Calculated properties

V_O defect in the interface region of a-HfO2 on a-Al2O3, 0.3 Å into the amorphous Al2O3 from interface 2, at a site bonded to 1 Al + 2 Hf, Fermi level at the VBM of amorphous HfO2, against O2 molecules | HSE (remark: one site in one model; the defect moves or rebonds away from this site; not converged with the cell's size; a lower structure may be missing; not checked against measurements) | formation energy (charge +2): -3.37 eV
V_O defect in the interface region of a-Al2O3 on a-InGaZn4O7, 2.6 Å into the amorphous InGaZn4O7 from interface 2, at a site bonded to 3 In, Fermi level at the VBM of amorphous InGaZn4O7, against O2 molecules | HSE (remark: one site in one model; not checked against measurements) | formation energy (charge +1): 1.14 eV | formation energy (charge 0): 3.52 eV
SiHF2* on tetragonal MoSi2(110) (Mo/Si termination) | r2SCAN+rVV10//rev-vdW-DF2 (remark: the same calculation in rev-vdW-DF2 missed its lab check) | formation energy (against HF(g), SiH4(g) and H2(g)): -3.67 eV
O2 molecule at an interstitial site in amorphous InGaZnO with an In:Ga:Zn ratio of 2:1:1, at a site beside a void where it rests at charge 0 as a triplet O2 molecule, with O bonded to In at 2.43 Å, and O bonded to no metal, Fermi level at the conduction band minimum, against O2 gas | HISS (remark: a learned potential made the glass; not checked against measurements, and a related check on crystals missed; without dispersion; one site in one model) | formation energy (charge 0): 0.96 eV | formation energy (charge -1): -0.38 eV | formation energy (charge -2): -0.97 eV
Ir(C2H4) adsorbed on the Al/Ir-terminated IrAl(110) surface | r2SCAN+rVV10//rev-vdW-DF2 (remark: the same calculation in rev-vdW-DF2 missed its lab check) | formation energy (against Ir(s), CH4(g) and H2(g)): 2.44 eV
F_O in a-Ga2O3, at an O site originally bonded to Ga at 1.86 Å, Ga at 1.86 Å, Ga at 1.89 Å, Fermi level at the conduction band minimum, against ½F2 and ½O2 | r²SCAN (remark: a learned potential made the glass; not checked against measurements; one site in one model; may include the glass's own relaxation) | formation energy (charge +1): 0.44 eV | formation energy (charge -1): 0.82 eV
interstitial F in amorphous InGaZnO4, at a site where it rests at charge -1 as a fluoride ion, with F bonded to In at 2.12 Å, Zn at 2.23 Å, In at 2.28 Å, Fermi level at the conduction band minimum, against ½F2 | HSE06 (relaxed in HSE06) (remark: a learned potential made the glass; not checked against measurements; one site in one model; includes a lasting rearrangement of the glass) | formation energy (charge -1): -3.28 eV
Mo(N(CH3)2)3 adsorbed on Mo(321) | rev-vdW-DF2 (remark: this method missed its lab check) | formation energy (against Mo(s), CH4(g), NH3(g) and H2(g)): 2.61 eV
O-site N dopant in amorphous InGaZnO (In/Ga/Zn = 2/3/1), at an O site originally bonded to Ga at 1.85 Å, Ga at 2.02 Å, In at 2.09 Å, Fermi level at the conduction band minimum, against ½N2 and ½O2 | HSE (remark: a learned potential made the glass; not checked against measurements, and a related check on crystals missed; one site in one model) | formation energy (charge +1): 4.99 eV
NH2 adsorbed on the Ru (0001) facet | RPBE//rev-vdW-DF2 (remark: the same calculation in rev-vdW-DF2 missed its lab check) | formation energy (against NH3(g) and H2(g)): -0.18 eV
adsorbed CH3NH on the silicon-terminated (210) surface of TiSi (indexed with b < c < a) | RPBE//rev-vdW-DF2 (remark: the same calculation in rev-vdW-DF2 missed its lab check) | formation energy (against CH4(g), NH3(g) and H2(g)): 0.90 eV
O-site N in amorphous In-Zn mixed oxide ([In]:[Zn] = 1:3), at an O site originally bonded to Zn at 1.95 Å, Zn at 2.00 Å, Zn at 2.03 Å, In at 2.05 Å, Fermi level at the conduction band minimum, against ½N2 and ½O2 | r²SCAN (remark: a learned potential made the glass; not checked against measurements, and a related check on crystals missed; a single hole may be bound too weakly; one site in one model) | formation energy (charge 0): 4.58 eV
SiFI2 adsorbate on TaSi2(10-12), Si-terminated | optB88-vdW//rev-vdW-DF2 (remark: the same calculation in rev-vdW-DF2 missed its lab check; some starts fell apart, so it may be short-lived) | formation energy (against HF(g), SiH4(g), HI(g) and H2(g)): -3.89 eV
CHCHCHCHCH adsorbed on CO-precovered Rh(111) with 4.0 CO per nm², 1.01 nm² cell | optB88-vdW//rev-vdW-DF2 (remark: the same calculation in rev-vdW-DF2 missed its lab check on clean surfaces) | formation energy (against CH4(g) and H2(g)): 3.95 eV | change in adsorption energy from the clean surface (positive if weaker): -0.18 eV
CH3N(CH)CH2 adsorbed on the Ir (111) facet | optB88-vdW//rev-vdW-DF2 (remark: the same calculation in rev-vdW-DF2 missed its lab check) | formation energy (against CH4(g), NH3(g) and H2(g)): 2.08 eV
interstitial O near the interface of amorphous Al2O3 on amorphous InGaZnO4, 0.5 Å into the amorphous InGaZnO4 from interface 1, bonded to 1 O at charge +2, bonded to 2 Ga + 1 Zn at charge -2, Fermi level at the VBM of amorphous InGaZnO4, against O2 molecules | r²SCAN (remark: one site in one model; includes a wider rearrangement of the stack; the defect moves or rebonds away from this site; not checked against measurements) | formation energy (charge -1): 1.93 eV
OH adsorbed on Ni-terminated δ-Ni2Si(100) (axes b < a < c) | r2SCAN+rVV10//rev-vdW-DF2 (remark: the same calculation in rev-vdW-DF2 missed its lab check) | formation energy (against H2O(g) and H2(g)): -0.80 eV
Mo(N(CH3)2)N adsorbed on Mo/N-terminated β-Mo2N(001) | r2SCAN+rVV10//rev-vdW-DF2 (remark: the same calculation in rev-vdW-DF2 missed its lab check) | formation energy (against Mo(s), CH4(g), NH3(g) and H2(g)): 1.59 eV
N2 interstitial in amorphous In-Zn oxide with a cation ratio of In:Zn = 2:1, at a site beside a void where it rests at charge 0 as an N2 molecule, with N bonded to no metal, and N bonded to no metal, Fermi level at the conduction band minimum, against N2 gas | r²SCAN (remark: a learned potential made the glass; not checked against measurements; without dispersion; one site in one model; includes a lasting rearrangement of the glass) | formation energy (charge 0): 1.36 eV
interstitial H in amorphous In-Ga-Zn oxide (In:Ga:Zn = 1:2:1), mean over 11 sites with 1 Ga + 1 Zn around the site, Fermi level at the conduction band minimum, against ½H2 | HSE (remark: a learned potential made the glass; not checked against measurements) | formation energy (charge -1, counting only the hydride at -1): 0.98 eV
Cl_i in a-In-Zn-O (In:Zn = 5:1), at a site where it rests at charge -1 as a chloride ion, with Cl bonded to In at 2.57 Å, In at 2.68 Å, In at 2.95 Å, Fermi level at the conduction band minimum, against ½Cl2 | DD-PBE0 (remark: a learned potential made the glass; not checked against measurements; one site in one model) | formation energy (charge -1): -0.11 eV
O-site N dopant in amorphous InGaZnO (In/Ga/Zn = 4/1/1), at an O site originally bonded to In at 2.08 Å, In at 2.12 Å, In at 2.13 Å, Fermi level at the conduction band minimum, against ½N2 and ½O2 | HISS (remark: a learned potential made the glass; not checked against measurements, and a related check on crystals missed; a single hole may be bound too weakly; one site in one model) | formation energy (charge 0): 4.46 eV
O_i defect in amorphous In-Ga-Zn oxide, cation ratio In:Ga:Zn = 5:1:6, at a site where it rests at charge 0 as a peroxide ion, with O bonded to Zn at 1.97 Å, Zn at 1.99 Å, and O bonded to In at 2.15 Å, In at 2.24 Å, Fermi level at the conduction band minimum, against ½O2 | r²SCAN (remark: a learned potential made the glass; not checked against measurements, and a related check on crystals missed; a single hole may be bound too weakly; one site in one model) | formation energy (charge -1): 0.71 eV
V_O defect in the interface region of a-HfO2 on a-InGa3Zn2O8, 2.0 Å into the amorphous HfO2 from interface 2, at a site bonded to 3 Hf, Fermi level at the VBM of amorphous InGa3Zn2O8, against O2 molecules | HSE (remark: one site in one model; not checked against measurements) | formation energy (charge +1): 2.42 eV